Within LAK on r2SCAN geometries, a Ga atom (neighbours O at 1.83, 1.85 and 1.95 Å; nearest metal Ga at 3.02 Å; 1.55 Å from the defect) with the most spin in its sphere at an O vacancy (charge +1; the missing O was bonded to 3 Ga and 1 Zn; nearest metals Ga at 1.6 Å, Zn at 2.2 Å, Ga at 2.5 Å, Ga at 2.5 Å and Ga at 3.2 Å) in amorphous oxide of Ga and Zn in the atomic ratio 5:1 (remark: not checked against measurements; a learned potential made the glass; the isotropic part lacks core polarization; this form is never the stable one in HSE06) is found to have an isotropic ⁶⁹Ga hyperfine coupling of 3530 MHz, a principal ⁶⁹Ga hyperfine value (smallest in size) of 3448 MHz, a principal ⁶⁹Ga hyperfine value (middle in size) of 3448 MHz and a principal ⁶⁹Ga hyperfine value (largest in size) of 3693 MHz. Within r2SCAN, the metal with the most spin at an O vacancy holding one H (charge 0; with one electron trapped on metals) in a-Ga2O3 (remark: not checked against measurements; a learned potential made the glass; this method's Ga and In couplings were 30 to 70% too small in two measured radicals; the isotropic part lacks core polarization; such forms are almost never the stable ones; some sites may ionize in a larger cell) is found to have an isotropic ⁶⁹Ga hyperfine coupling (mean over the 6 sites where it's bonded to 4 O) of 2666 MHz. A Ga atom (neighbours O at 1.82, 1.85 and 1.90 Å; nearest metal Ga at 3.11 Å; 1.86 Å from the defect) with the most spin in its sphere at an O vacancy (charge +1; the missing O was bonded to 1 Ga and 3 Zn; nearest metals Ga at 1.9 Å, Zn at 2.1 Å, Zn at 2.8 Å, Zn at 3.1 Å and Ga at 3.3 Å) in a-InGaZnO4 (cooling rate 3 K/ps) was studied in r2SCAN (remark: not checked against measurements; a learned potential made the glass; it may ionize in a larger cell; this method's Ga and In couplings were 30 to 70% too small in two measured radicals; the isotropic part lacks core polarization; this form is never the stable one in HSE06), where its isotropic ⁶⁹Ga hyperfine coupling equals 2176 MHz, its principal ⁶⁹Ga hyperfine value (smallest in size) equals 2104 MHz, its principal ⁶⁹Ga hyperfine value (middle in size) equals 2105 MHz and its principal ⁶⁹Ga hyperfine value (largest in size) equals 2319 MHz.